Formula  Space group  Method  Mean atomic volume of the structure optimised with a machine-learned potential and not with DFT [Å^3/atom]  Energy of formation ΔEf from a machine-learned interatomic potential at the geometry optimized with that potential rather than DFT [eV atom⁻¹]  MLIP energy above competing phases (MLIP-relaxed structure, no DFT relaxation) [meV atom⁻¹]  experiment
Na6Ge2O7  R-3  a learned potential, on a structure that the potential relaxed and DFT didn't  15.54  -1.960  57  -
RhPtGa5  Immm, #71  a learned potential, on a structure that the potential relaxed and DFT didn't  17.51  -0.464  94  -
GaCrO3  P2/m, #10  a learned potential, on a structure that the potential relaxed and DFT didn't  11.23  -2.255  43  -
Sc5As6  P-3m1  a learned potential, on a structure that the potential relaxed and DFT didn't  20.79  -1.090  297  -
CuGaF6  P-31c, #163  a learned potential, on a structure that the potential relaxed and DFT didn't  10.54  -2.130  25  -
K2NiHPO5  P21, #4  a learned potential, on a structure that the potential relaxed and DFT didn't  14.01  -2.014  77  -
Li9BN4  P2/m, #10  a learned potential, on a structure that the potential relaxed and DFT didn't  9.64  -0.620  35  -
LaFePt  Pnma, #62  a learned potential, on a structure that the potential relaxed and DFT didn't  20.67  -0.473  276  -
CoBO3  Pbca  a learned potential, on a structure that the potential relaxed and DFT didn't  7.59  -1.954  52  -
BeSiO3  P21, #4  a learned potential, on a structure that the potential relaxed and DFT didn't  9.52  -3.085  99  -
La2CeO5  C2/m, #12  a learned potential, on a structure that the potential relaxed and DFT didn't  15.52  -3.756  19  -
Ba2CoRuO6  P63mc, #186  a learned potential, on a structure that the potential relaxed and DFT didn't  12.88  -2.060  13  -
Nb3P7  Cm  a learned potential, on a structure that the potential relaxed and DFT didn't  15.70  -0.694  12  -
Rb3Li7ZnO6  Cm  a learned potential, on a structure that the potential relaxed and DFT didn't  12.37  -1.796  46  -
Li3Sn  P2/m  a learned potential, on a structure that the potential relaxed and DFT didn't  17.58  -0.428  1  -
NiSiS2  I-42d, #122  a learned potential, on a structure that the potential relaxed and DFT didn't  15.94  -0.352  317  -
CsBiCoO4  P21, #4  a learned potential, on a structure that the potential relaxed and DFT didn't  17.48  -1.189  160  -
Na6Si2O7  P1  a learned potential, on a structure that the potential relaxed and DFT didn't  12.71  -2.434  65  Na6Si2O7 (phase not stated): formation enthalpy = -3632 kJ/mol, or -2.5095 eV/atom (298 K)
TiCoB  P-62m, #189  a learned potential, on a structure that the potential relaxed and DFT didn't  10.20  -0.662  2  -
Sc2In  Cmmm, #65  a learned potential, on a structure that the potential relaxed and DFT didn't  22.80  -0.356  83  -
K3Ru8P9  P-3m1, #164  a learned potential, on a structure that the potential relaxed and DFT didn't  18.58  -0.276  328  -
Li2Ca2CrN4  C2/m, #12  a learned potential, on a structure that the potential relaxed and DFT didn't  12.72  -0.743  115  -
NaCoN  Pnma, #62  a learned potential, on a structure that the potential relaxed and DFT didn't  12.52  0.063  108  -
LaVN3  P4mm, #99  a learned potential, on a structure that the potential relaxed and DFT didn't  12.51  -0.908  259  -